Computed values

Formula, Symmetry, System, Functional, Remark, Result
InGaSb2, R3m, "substitutional Pb on the Ga site (site 1 of 2), 25% Pb doping", DFT (LDA), -, density of states N(E) averaged over approximately E_F ± 0.4 eV 0.188 states/eV per atom
VNiSi, F-43m, "neutral Si vacancy, supercell of 24 atoms", DFT (PBEsol), doubtful, density of states N(E) averaged over approximately E_F ± 0.4 eV 0.848 states/eV per atom; spin polarization near the Fermi level 28.06 %
NiAsSe, P213, "substitutional Te on the Se site, on 1 of 8 sublattice sites", DFT (PBE), -, density of states N(E) averaged over approximately E_F ± 0.4 eV 0.498 states/eV per atom
CoPtAl2, P4/mmm, "substitutional Zn on the Pt site, on 1 of 8 sublattice sites", DFT (PBE), -, density of states N(E) averaged over approximately E_F ± 0.4 eV 0.379 states/eV per atom; spin polarization near the Fermi level 2.20 %; net spin magnetic moment per cell 6.259 Bohr magnetons; largest local spin magnetic moment μ_spin 0.833 Bohr magnetons
Si3CSn2, P3m1, "substitutional Co on the Si site (next to 1 Si and 3 Sn), on 1 of 12 sublattice sites", DFT (r2SCAN), -, density of states N(E) averaged over approximately E_F ± 0.4 eV 0.252 states/eV per atom
WSiC2, P3m1, -, r2SCAN+rVV10, -, density of states N(E) averaged over approximately E_F ± 0.4 eV 0.371 states/eV per atom
TiSnS2Te2, P3m1, "neutral S vacancy (next to 3 Ti), supercell of 24 atoms", DFT (LDA), -, density of states N(E) averaged over approximately E_F ± 0.4 eV 0.606 states/eV per atom
Fe3CoB2, Fmm2, "neutral Fe vacancy (next to 4 B, 3 Co and 8 Fe), under +1.6% of biaxial strain in the (010) plane ({110} on the underlying tetragonal axes), 24-atom cell", DFT (LDA), -, density of states N(E) averaged over approximately E_F ± 0.4 eV 0.981 states/eV per atom; spin polarization near the Fermi level -8.64 %; net spin magnetic moment per cell 17.12 Bohr magnetons; largest local spin magnetic moment μ_spin 1.628 Bohr magnetons
Ag2CuSn, P21/m, "(001) biaxial strain ε_∥ = -1.2%, ordered-cell indexing", optB88-vdW, -, density of states N(E) averaged over approximately E_F ± 0.4 eV 0.257 states/eV per atom
Ni4GeSi3, Amm2, "substitutional Al on the Si site (6-fold site), 16.7% Al doping", DFT (PBEsol), -, density of states N(E) averaged over approximately E_F ± 0.4 eV 0.233 states/eV per atom
Nb2AlC MAX phase, -, "substitutional W on the Nb site, on 1 of 16 sublattice sites", DFT (PBE), -, density of states N(E) averaged over approximately E_F ± 0.4 eV 0.373 states/eV per atom
Mg4GaBi, R-3m, -, DFT (r2SCAN), -, density of states N(E) averaged over approximately E_F ± 0.4 eV 0.132 states/eV per atom
PtPd2, P-3m1, -, r2SCAN+SOC, doubtful, density of states N(E) averaged over approximately E_F ± 0.4 eV 1.432 states/eV per atom
AuInSn2, P4mm, -, DFT (r2SCAN), -, density of states N(E) averaged over approximately E_F ± 0.4 eV 0.448 states/eV per atom
Mo6C5, C2/m, -, r2SCAN+SOC, -, density of states N(E) averaged over approximately E_F ± 0.4 eV 0.557 states/eV per atom
lautite (CuAsS), Pnma, "neutral As vacancy, 24-atom cell", revTPSS, -, density of states N(E) averaged over approximately E_F ± 0.4 eV 0.289 states/eV per atom
NbWS2Te2, P-6m2, -, DFT (LDA), -, density of states N(E) averaged over approximately E_F ± 0.4 eV 0.512 states/eV per atom
TaNbCN, P3m1, "O substituting for N, 11.1% O", BLYP, -, density of states N(E) averaged over approximately E_F ± 0.4 eV 0.472 states/eV per atom
WIr3O8, R-3, "substitutional N on the O site (next to 3 Ir), 12.5% N doping", DFT (PBEsol), -, density of states N(E) averaged over approximately E_F ± 0.4 eV 0.258 states/eV per atom
Pt3Se4S2, R3, -, DFT (PBE), -, density of states N(E) averaged over approximately E_F ± 0.4 eV 0.206 states/eV per atom
Ca2ZnGe3H2, Pm, "substitutional Sr on the Ca site (site 1 of 2), on 1 of 8 sublattice sites", DFT (PBE), -, density of states N(E) averaged over approximately E_F ± 0.4 eV 0.066 states/eV per atom
Bi2Se, P-3m1, "substitutional Fe on the Bi site (site 3 of 4), 4.17% Fe doping", rev-vdW-DF2, -, density of states N(E) averaged over approximately E_F ± 0.4 eV 0.538 states/eV per atom; spin polarization near the Fermi level -11.59 %; net spin magnetic moment per cell 2.482 Bohr magnetons; largest local spin magnetic moment μ_spin 2.534 Bohr magnetons
Mg5Al3, Amm2, "substitutional Pb on the Al site (site 2 of 3), on 1 of 24 sublattice sites", PBE+D3, -, density of states N(E) averaged over approximately E_F ± 0.4 eV 0.433 states/eV per atom
Ti2ZrSSe5, P3m1, -, GFN1-xTB (tight binding), -, density of states N(E) averaged over approximately E_F ± 0.4 eV 0.786 states/eV per atom